First-principles data

La$_{5}$NiGe$_{2}$ (Pbam); DFT-r2SCAN; G: 25.5 GPa; E-modulus: 66.0 GPa; Poisson's coefficient ν: 0.29; mass density: 6.46 g/cm3; B: 51.8 GPa; elastic anisotropy index Aᵁ: 0.47
CaNi2Al3 (Cmcm); DFT-r2SCAN; ω$_{p}$: 3.92 eV; square root of the mean-square Fermi velocity: 4.82 ×10⁵ m/s; interconnect figure of merit ρλ: 16.9 ×10⁻¹⁶ Ω m²; ħω_p,min: 3.61 eV; maximum plasma frequency: 4.15 eV; ρλ along the most favorable axis: 15.8 ×10⁻¹⁶ Ω m²
Ba122 (I4/mmm); DFT-HSE06; calculated direct band gap: 0.58 eV
NiRh6Ir2 (P-1); DFT-r2SCAN; stiffness matrix element C$_{11}$: 493 GPa; stiffness matrix element C$_{12}$: 180 GPa; stiffness matrix element C$_{13}$: 183 GPa; stiffness matrix element C$_{22}$: 484 GPa; stiffness matrix element C$_{23}$: 176 GPa; stiffness matrix element C$_{33}$: 508 GPa
CaMo$_{2}$O$_{7}$ (P2$_{1}$); DFT-r2SCAN; electron band mass: 14.00 mₑ
SrRuRhGe$_{2}$ (I-4m2); DFT-r2SCAN; real relative permittivity (n² − k²) at 633 nm: 4.3; Im(ε) at 633 nm: 16
KNaMnO$_{2}$ (Cccm); r2SCAN + SOC; MCA constant: 0.017 MJ/m³; magnetocrystalline anisotropy (MCA): 0.0080 meV per magnetic atom
Ta$_{4}$W$_{3}$ (R-3m); DFT-r2SCAN; bulk resistivity times mean free path along the axis where the product is largest: 6.78 ×10⁻¹⁶ Ω m²
NiRh$_{5}$Zn$_{4}$ (P4/mmm); DFT-r2SCAN; bulk modulus K: 200 GPa
Cs$_{3}$Pu$_{3}$SbS$_{8}$ (R-3m), Mössbauer hyperfine parameters of 121Sb; r2SCAN+rVV10; Sb Mössbauer shift δ (w.r.t. InSb): -8.56 mm/s; quadrupole coupling eQV_zz at the Sb site: 1.50 mm/s; principal EFG component V$_{zz}$ at the Sb site: -3.43 ×10²¹ V/m²; EFG asymmetry (Sb): 0.00
Na$_{3}$La$_{2}$(BO$_{3}$)$_{3}$ (Amm2); r2SCAN + SOC; VB spin splitting: 0.00 meV; conduction-band spin splitting: 0.00 meV
Mg$_{2}$FeCuGa$_{4}$ (Amm2); DFT-r2SCAN; normalized volume derivative of the magnetic moment, (V/M)(dM/dV): 1.09; B: 82.8 GPa